Computed values

With transition-state theory on optB88-vdW//r2SCAN+rVV10, we obtain for bis(cyclopentadienyl)ruthenium adsorbed on a full inhibitor layer of (dimethylamino)trimethylsilane (bound by SiMe3(NMe2) + H* → SiC3H9* + C2H7N; 2.8 per nm²) on amorphous SiO2 with 4.1 OH per nm² (1.45 nm² cell, gas at 10 Pa) (remark: not checked against measurements; one patch of a glass that a learned potential made; the slab has a lower form; with estimated vibrations) a log10 of the equilibrium fractional coverage by the intact molecule at 250 °C, ignoring reactions of -6.3.
Calculations on an O atom (bonded to 2 In and 1 Ga; 3.23 Å from the defect) at an O vacancy holding two H (charge 0; as two H on metals; the missing O was bonded to 2 In and 1 Zn; nearest metals In at 2.0 Å, In at 2.4 Å, Zn at 3.2 Å, Ga at 3.3 Å and Ga at 3.6 Å) in a-InGaZnO4 with r2SCAN (remark: such values missed their lab check; a learned potential made the glass) yield an oxygen-17 quadrupolar coupling C_Q of 3.28 MHz and an electric-field-gradient (EFG) asymmetry η of 0.72.